First-principles data

thallium tungsten bromide Tl2WBr6 in I4/m, #87; r2SCAN+U+rVV10; mean spins with what they induce (W) 2 μB
chromium aluminum silicide Cr6AlSi in Pm-3, #200; r²SCAN (remark: With all its spins parallel, the crystal lies 41 meV per spin above this order in r2SCAN, which is far less than in the model. So its spins don't follow the model, and none of these values can be relied on); mean spins with what they induce (Cr) 1.82 μB
manganese chromium vanadium oxide MnCr2VO6 in P1, #1; r²SCAN; mean spins with what they induce (Mn) 4.6 μB; mean spins with what they induce (V) 1.13 μB
Na2MoBr6 in R-3; r2SCAN+U+rVV10; mean spins with what they induce (Mo) 2 μB
zinc-blende CoN; r²SCAN (remark: With all its spins parallel, the crystal lies 37 meV per spin above this order in r2SCAN, which is far less than in the model. So its spins don't follow the model, and none of these values can be relied on); mean spins with what they induce (Co) 1.18 μB
2H-NbTe2; r²SCAN; mean spins with what they induce (Nb) 0.83 μB
VO(SO4)·3H2O in P21/c; r2SCAN+U+rVV10; mean spins with what they induce (V) 1 μB
barium gadolinium gold selenide BaGdAuSe3 in Cmcm, #63; r2SCAN+rVV10; mean spins with what they induce (Gd) 7 μB
AgFe(SeO3)2 in Pna21; r2SCAN+U; mean spins with what they induce (Fe) 5 μB
ordered K0.25Li0.75NiF3 in Im-3, #204; r2SCAN+U; mean spins with what they induce (Ni) 2 μB
zinc manganese sulfide ZnMnS2 in P3m1, #156; r²SCAN; mean spins with what they induce (Mn) 4.85 μB
Ti3Mn3GeSi2 in P-62m, #189; r²SCAN; mean spins with what they induce (Mn) 2.53 μB
indium chromium chloride In4CrCl7 in C2/m, #12; r²SCAN; mean spins with what they induce (Cr) 3.19 μB
thallium bismuth titanium telluride Tl3Bi2TiTe6 in C2/m, #12; r2SCAN+rVV10; mean spins with what they induce (Ti) 1 μB
Mn2FeF8 in I-42m; r²SCAN; mean spins with what they induce (Mn) 4.39 μB; mean spins with what they induce (Fe) 4.8 μB
Zr2Cr2Ge2C in C2/m, #12; r²SCAN; mean spins with what they induce (Cr) 2.01 μB
europium silver antimonide EuAgSb in P6_3/mmc, #194; r2SCAN+U; mean spins with what they induce (Eu) 6.99 μB
Bi2MnF8 in C2/m; r2SCAN+U; mean spins with what they induce (Mn) 5 μB
strontium ruthenium oxide Sr4RuO6 in R-3c, #167; r²SCAN; mean spins with what they induce (Ru) 2 μB
ordered Sr0.5Ca0.5CuO2 in I4/mmm, #139; r²SCAN; mean spins with what they induce (Cu) 0.55 μB
Gd2Zr2O5Se2 in I4/mmm; r²SCAN; mean spins with what they induce (Gd) 7 μB
gallium vanadium molybdenum sulfide GaVMo3S8 in R3m, #160; r²SCAN; mean spins with what they induce (V) 2 μB
Cu2FeGeS4 in I-4; r²SCAN; mean spins with what they induce (Fe) 4 μB
Ca2VO4 in P21/c; r2SCAN+U; mean spins with what they induce (V) 1 μB
Ca2Fe(BO3)2 in C2/m, #12; r2SCAN+U; mean spins with what they induce (Fe) 4 μB
orthoferrite TbFeO3; r²SCAN; mean spins with what they induce (Fe) 4.73 μB
potassium copper titanium chloride KCu2TiCl8 in P-1, #2; r2SCAN+U+rVV10; mean spins with what they induce (Cu) 0.50 μB
thallium calcium nickel fluoride Tl3CaNi2F9 in P-3m1, #164; r2SCAN+U; mean spins with what they induce (Ni) 2 μB
rubidium potassium chromium fluoride Rb2KCrF6 in Fm-3m, #225; r2SCAN+U; mean spins with what they induce (Cr) 3 μB
lanthanum vanadium silicide LaVSi3 in P6_3/mmc, #194; r²SCAN (remark: With all its spins parallel, the crystal lies 71 meV per spin above this order in r2SCAN, which is far less than in the model. So its spins don't follow the model, and none of these values can be relied on); mean spins with what they induce (V) 1.26 μB
C10H14N8NiO2 in C2/m; r2SCAN+rVV10; mean spins with what they induce (Ni) 2 μB
aluminum vanadium tungsten oxide AlVWO6 in P-31c, #163; r2SCAN+U; mean spins with what they induce (V) 2 μB